barium telluride, (110) thin film, around 10 Å in thickness / PBE0@PBE / calculated bandgap energy 2.98 eV
TiNbRu4Al2(10-10) surface (R-3m, No. 166), 6.3 Å slab / r2SCAN (remark: doubtful: it includes the strain energy of another functional's geometry) / surface energy 2.95 J/m2
Pb3S2Se (Imm2, No. 44) / PBE / lattice constant a 4.296 Å / unit-cell parameter b 18.21 Å / cell length c 4.321 Å / ρ 7.513 g/cm³ / mean nearest-neighbour distance 2.962 Å / shortest interatomic distance 2.935 Å
GeSiC2 (P63mc) / PBEsol / lattice constant a 3.151 Å / cell length c 10.32 Å
Si7C (P-43m, No. 215) / GFN1-xTB (tight binding) / cell volume per atom 18.9 Å³ per atom
Ga2AlP3 (P3m1, No. 156), neutral F interstitial (F_i), 24-atom supercell / LDA (remark: doubtful) / cell spin magnetic moment 0.000 μ_B / largest on-site spin moment 0.000 μ_B
FeAg3 (Pm-3m, No. 221) / r2SCAN (remark: not the ground state) / average DOS within approximately ±0.4 eV of the Fermi level 0.953 states/eV per atom / spin polarization near EF -71.94 % / largest on-site spin moment 3.091 μ_B
TiNbCN (R3m), (11-20) surface, 6.2 Å film / PBE / work function φ 3.76 eV
Si2N2O (Cmc21), Cl substituting for O, 1 in 6 / PBE+D3(BJ) / cell spin magnetic moment 1 μ_B / largest on-site spin moment 0.168 μ_B
gallium antimonide (I-4m2, No. 119) / PBEsol / lattice constant a 5.440 Å / cell length c 3.085 Å / ρ 6.966 g/cm³ / mean nearest-neighbour distance 2.827 Å / shortest interatomic distance 2.827 Å; vs measured: GaSb (F-43m): density = 5.61 g/cm³ (300 K)
InGaSe2 (R3m, No. 160) / TPSS / hole conductivity effective mass (directional harmonic mean) 0.157 m_e
Mg2CeLa(110) surface (Fm-3m, No. 225), 5.4 Å slab / WC (remark: doubtful: it includes the strain energy of another functional's geometry) / surface energy 0.82 J/m2
TiNbN2(11-20) surface (P-6m2, No. 187), 8.7 Å slab / PBEsol / surface energy 2.91 J/m2
ScSbSTe2 (R3m, No. 160), two-dimensional structure, number of layers: 2 / optB88-vdW (remark: doubtful) / electron affinity (EA) 3.35 eV
NaGaSe2(101) surface (I4/mcm, No. 140), 9.9 Å slab / MS2 / electron affinity (EA) 3.26 eV
γ-silicon nitride / PBEsol / lattice constant a 7.746 Å / ρ 4.009 g/cm³ / mean nearest-neighbour distance 1.807 Å / mean Si–neighbor distance (4 nearest neighbors) 1.846 Å; vs measured: a = 7.8 Å (γ, powder, X-ray diffraction), density = 3.93 g/cm³ (γ, structural data)